Calculated properties

* Si–O bond cleavage in Si(OSiH$_{3}$)$_{2}$(OH)-OSiH$_{3}$ (SiO$_{2}$ cluster model) by acetic acid in aqueous solution, with 3 extra explicit water molecules and 1 M etchant, via an associative route: B3LYP-D4/C-PCM (remark: this method missed its lab check) Gibbs free energy increase at 25 °C between the two points that define the ωB97M-V barrier 79.5 kJ mol⁻¹
* aqueous Si(NH$_{2}$)(OH)$_{2}$-OSiH$_{3}$ + HF + H$_{3}$O⁺ reaction (Si–O cleavage, silicon oxynitride cluster model), with 3 extra water molecules treated explicitly, 1 mol L⁻¹ preassembled etchant, via an associative pathway: B3LYP-D4/C-PCM (remark: this method missed its lab check; probably overstates the barrier, as another protonated group would leave first) Gibbs free energy increase at 25 °C between the two points that define the ωB97M-V barrier 43.9 kJ mol⁻¹
* aqueous cleavage of the Si-H bond of SiH-H on an edge of a ten-atom cage cut from silicon and capped with H, as on a (100) face (a cluster model of silicon) by HF2⁻, with 3 extra explicit water molecules and 1 M etchant, via an associative route: B3LYP-D4/C-PCM (remark: this method missed its lab check; a structure keeps a stray imaginary mode; the vibrations don't confirm a saddle; B3LYP-D4 and ωB97M-V disagree, so the saddle may be misplaced) Gibbs free energy increase at 25 °C between the two points that define the ωB97M-V barrier 128.0 kJ mol⁻¹
* Si-O bond breaking by OH⁻ in the water-solvated Si(CH$_{3}$)(OH)$_{2}$-OSiH$_{3}$ cluster model of a low-permittivity organosilicate, with 3 extra explicit water molecules and 1 M etchant, via an associative route: B3LYP-D4/C-PCM (remark: this method missed its lab check) Gibbs free energy increase at 25 °C between the two points that define the ωB97M-V barrier 77.8 kJ mol⁻¹
* Si-N bond-breaking reaction in wet etching of silicon nitride by aqueous F⁻ (cluster model Si(OH)$_{3}$-NHSiH$_{3}$), 1 further explicit water, etchant at 1 mol/L, associative path: B3LYP-D4/C-PCM (remark: this method missed its lab check; with so few waters the separated reactants lie too high, so the etchant seems too reactive; ωB97M-V's Si-N barriers are far below those from measured etch rates) Gibbs free energy increase at 25 °C between the two points that define the ωB97M-V barrier 44.2 kJ mol⁻¹
* the aqueous cleavage of the Sn-O bond of Sn(OH)3-OZn(OH)(H2O)2 (a cluster model of an oxide of In, Ga, Zn or Sn, such as IGZO or ITO) by acid hydrolysis with H3O⁺, 3 further explicit waters, etchant at 1 mol/L, hydrolysis: B3LYP-D4/C-PCM (remark: this method missed its lab check; the metal has fewer neighbors than in many solids, so may react far more easily than its film; the metal may hold too few waters; ωB97M-V's barriers on metals are below measured ones; forms with a further bridge, which can be much lower, were left out) Gibbs free energy increase at 25 °C between the two points that define the ωB97M-V barrier 64.5 kJ mol⁻¹
* Si-C bond-breaking step in the aqueous etch of Si(OSiH$_{3}$)$_{3}$-CH$_{3}$ (low-k organosilicate glass cluster model) by two HF, with 3 extra water molecules treated explicitly, 1 mol L⁻¹ preassembled etchant, via an associative pathway: B3LYP-D4/C-PCM (remark: this method missed its lab check) Gibbs free energy increase at 25 °C between the two points that define the ωB97M-V barrier 199.3 kJ mol⁻¹
* the aqueous cleavage of the Si-Ge bond of SiH2(GeH3)-GeH3 (a cluster model of SiGe) by HF with acetic acid, 3 further explicit waters, etchant at 1 mol/L, its parts already together, associative path: B3LYP-D4/C-PCM (remark: this method missed its lab check; ωB97M-V's barriers for Ge and SiGe are far above those from measured etch rates) Gibbs free energy increase at 25 °C between the two points that define the ωB97M-V barrier 108.3 kJ mol⁻¹
* Sn-O bond breaking by H$_{2}$PO$_{4}$⁻(aq) in SnO$_{2}$ modeled as a Sn(OH)$_{3}$-OSn(OH)$_{3}$ cluster, 3 additional explicit waters, etchant concentration 1 mol/L, via initial coordination of the entering group to the metal: B3LYP-D4/C-PCM (remark: this method missed its lab check; the metal has fewer neighbors than in many solids, so may react far more easily than its film; the metal may hold too few waters; ωB97M-V's barriers on metals are below measured ones; forms with a further bridge, which can be much lower, were left out) Gibbs free energy increase at 25 °C between the two points that define the ωB97M-V barrier 43.0 kJ mol⁻¹
* the aqueous cleavage of the Si-Si bond of SiF-Si across the dimer of a nine-atom cage cut from Si(100) and capped with H (a cluster model of silicon) by HF, 3 further explicit waters, etchant at 1 mol/L, associative path: B3LYP-D4/C-PCM (remark: this method missed its lab check) Gibbs free energy increase at 25 °C between the two points that define the ωB97M-V barrier 90.6 kJ mol⁻¹
* aqueous cleavage of the Si-Si bond of SiH-Si under the dimer of a nine-atom cage cut from Si(100) and capped with H (a cluster model of silicon) by HF, 3 more waters included explicitly, 1 mol dm⁻³ etchant, proceeds directly with no adduct: B3LYP-D4/C-PCM (remark: this method missed its lab check; rough, as its top isn't a saddle) Gibbs free energy increase at 25 °C between the two points that define the ωB97M-V barrier 133.1 kJ mol⁻¹
* the aqueous cleavage of the Si-Si bond of SiH2(OH)-Si(GeH3)3 (a cluster model of SiGe) by F⁻, 3 further explicit waters, etchant at 1 mol/L, associative path: B3LYP-D4/C-PCM (remark: this method missed its lab check) Gibbs free energy increase at 25 °C between the two points that define the ωB97M-V barrier 55.5 kJ mol⁻¹